Calculated properties

Within r2SCAN+rVV10, InP (110) surface, bare before adsorption, with 16.3 × 10¹⁴ H atoms/cm² adsorbed (1.47 nm² surface cell) (remark: a rebuilt layer, which a real surface needn't reach; from a provisional projection) is found to have a ⟨ICOHP⟩ of intact In–P back bonds, before modification, surface In sites taking up 1 added H of -5.07 eV and a mean ICOHP of remaining indium–phosphorus back bonds after the modification at surface In attached to 1 added H of -4.06 eV.